First-principles data

| Compound | Case | Functional | Remark | Harmonic vibrational frequency (intensity-weighted average) [cm-1] | ω$_{harm}$ (D in place of H) [cm-1] |
|---|---|---|---|---|---|
| OH-terminated α-cristobalite SiO$_2$(101) with 4.9 single Si-OH groups per nm² | band of the O-C stretch of CH3 bonded to O (2 modes per cell) at the reacting site after the step O-H* + Si(nPr)(OMe)3 → O-Si(nPr)(OMe)2* + MeOH, slab model with a cell area of 1.6 nm² | r²SCAN+rVV10 | such values missed their lab check in r2SCAN+rVV10; the product may have lower forms | 1090 | 1099 |